Calculated properties

Crystal  System  Functional  Remark  Transition level above valence band of amorphous InGaZnO4 (+5/-1) [eV]
N on O's site near the interface of amorphous SiO2 on amorphous InGaZnO4  3.0 Å into the amorphous InGaZnO4 from interface 1  TASK  one site in one model; includes a wider rearrangement of the stack; an unsure charge correction; the same calculation in HSE06 missed its lab check  1.40